Crystal & Symmetry & System & Method & Remark & Result \\
\hline
Al₂B₂P₃Sb (112̄0) surface & R3m & film 5.5 angstroms in thickness & PET-OMat-S (machine-learned potential) & - & surface energy σ 0.8 J m-2 \\
Cu₂CeSi₂ (100) surface & I4/mmm & film 8.1 angstroms in thickness & r2SCAN meta-GGA & - & WF 3.9 eV \\
Ag₃AuZn & Cm & - & HSE12s & doubtful: the k-mesh, or the interpolation on it, may be too coarse & DOS near EF (about ±0.4 eV) 0.242 states/eV per atom \\
TaW2MoS8 & Cm & P substituting for S (site 1 of 8), 1 in 32 & DFT-LDA & - & DOS near EF (about ±0.4 eV) 0.329 states/eV per atom \\
ZnCu₆Pt₅ & Immm & Vac(Pt) (q = 0) defect (site 2 of 3), supercell of 36 atoms & r2SCAN meta-GGA & - & average outward relaxation of the first-neighbor shell around the defect -0.041 angstrom; largest displacement magnitude among host-lattice atoms 0.076 angstrom \\
ZrHf₂S₂Se₄ & C2/m & two-dimensional (2D) nanosheet, 1 ML & HSE06+D3 & - & energy of cleavage 0.2 J m-2 \\
famatinite-type InGa3P4 & I-42m & neutral P-on-Ga antisite (site 1 of 2), 32-atom cell, from the pure elements & HSE06 hybrid DFT & doubtful: it includes the strain energy of another functional's geometry & formation energy 3.2 eV \\
FeSnMgF₆ & C2 & Vac(F) (q = 0) defect (site 1 of 3), 27-atom cell, chemical potentials of the pure elements & HSE06 hybrid DFT & doubtful: it includes the strain energy of another functional's geometry & formation energy 5.3 eV \\
Al₈CuPtRh₂ & C222 & Pd(Cu) defect, 1/4 substitution & r²SCAN+rVV10 & - & DOS near EF (about ±0.4 eV) 0.373 states/eV per atom \\
In4GaAl2As7 & Cm & neutral As vacancy (site 4 of 7), 42-atom cell & DFT-LDA & doubtful & calculated largest Eg near the Fermi energy 0.690 eV \\
In₆AuCo₂Pd & Pm & - & DFT-LDA & doubtful: it includes the strain energy of another functional's geometry & E_form -0.2 eV atom⁻¹ \\
beta-silicon nitride & - & Pd(Si) defect, 1/18 substitution & DFT (PBEsol) & - & total spin magnetic moment of the cell 2 Bohr magnetons; maximum atom-resolved spin moment 0.634 Bohr magnetons \\